DFT results

SevenNet-0 (machine-learned potential) run on CoNiSi₄ (R-3m), neutral v_Ni center, 24-atom supercell, referenced to the pure elements finished: ΔEf = 1.98 eV
PBEsol+D3(BJ) run on Al₂AsSb (P3m1), neutral Asᵢ center, 48-atom supercell, referenced to the pure elements (remark: doubtful: it includes the strain energy of another functional's geometry) finished: ΔEf = 1.59 eV
MACE-MPA-0 (machine-learned potential) run on AgAl₃ (C2/m), neutral v_Al center (next to 4 Ag and 8 Al), 36-atom host supercell, Ag-rich regime finished: ΔEf = 0.24 eV
MACE-MPA-0 (machine-learned potential) run on SnSiC2 (P-4m2), neutral Si vacancy, 32-atom cell, from the pure elements finished: ΔEf = 4.73 eV
DFT (PBE) run on Sn₃SiO₈ (R-3), neutral Hᵢ center, 24-atom supercell, referenced to the pure elements (remark: doubtful: it includes the strain energy of another functional's geometry) finished: ΔEf = 1.05 eV
DFT (PBEsol) run on FeSi-type ruthenium monosilicide (P2₁3), neutral v_Ru center, 32-atom host supercell, Si-rich regime (remark: doubtful: it includes the strain energy of another functional's geometry) finished: ΔEf = 0.40 eV
DFT (PBE) run on CuGaAl4O8 (F-43m), neutral Li interstitial, 28-atom cell, from the pure elements (remark: doubtful: it includes the strain energy of another functional's geometry) finished: ΔEf = 1.76 eV
DFT (r2SCAN) run on GaB₂As₃ (P3m1), neutral Fᵢ center, 36-atom supercell, referenced to the pure elements finished: ΔEf = -2.43 eV
PET-OMat-S (machine-learned potential) run on Ga4AlPAs4 (Cm), neutral Al-on-Ga antisite (site 2 of 4), 30-atom cell, from the pure elements finished: ΔEf = -0.33 eV
DFT (PBEsol) run on Y₂ScAlO₆ (R-3), neutral v_Sc center, 40-atom supercell, referenced to the pure elements finished: ΔEf = 12.99 eV
DFT (PBE) run on Hf₄C₃N (Pm-3m), neutral v_C center, 32-atom supercell, referenced to the pure elements finished: ΔEf = 1.51 eV
DFT (r2SCAN) run on MgCaO₂ (R-3m), neutral Oᵢ center, 28-atom supercell, referenced to the pure elements (remark: doubtful: it includes the strain energy of another functional's geometry) finished: ΔEf = 1.76 eV